First-principles data

formula	space group	system	functional	remark	result
Ta₃AlC₂ MAX phase	-	+2% equibiaxial strain in (0001)	PBEsol	-	DOS near EF (about ±0.4 eV) 0.262 states/eV per atom; strain energy 15.17 meV/atom; average of the two in-plane principal stresses (tension taken as positive) 8.588 GPa
tetragonal AsGa₂AlN₄	P4̄m2, tetragonal	-	PET-OMAD-S (machine-learned potential)	without LO-TO splitting	highest optical phonon frequency at Γ 664 1/cm
GeSe	-	2D form, biaxial in-plane strain ε = +3%	PBEsol	-	directionally averaged hole effective mass (harmonic mean) 0.415 m_0
monoclinic Ni₄GeSi₃	Pm, monoclinic	+1.2% equibiaxial strain in (001)	PET-OMat-S (machine-learned potential)	-	strain energy 2.499 meV/atom; average of the two in-plane principal stresses (tension taken as positive) 2.606 GPa